Calculated properties

Calculations on gaseous SiHCl2 (name: dichlorosilyl radical) with binary-encounter-Bethe (BEB) theory on Hartree-Fock orbitals with an ωB97M-V threshold (remark: not checked against measurements) yield a Maxwellian-averaged ionization rate coefficient at an electron temperature of 2 eV of 2.5e-16 m³/s, a Maxwellian-averaged ionization rate coefficient at an electron temperature of 3 eV of 2e-15 m³/s, a Maxwellian-averaged ionization rate coefficient at an electron temperature of 5 eV of 1.3e-14 m³/s and a Maxwellian-averaged ionization rate coefficient at an electron temperature of 10 eV of 6.8e-14 m³/s.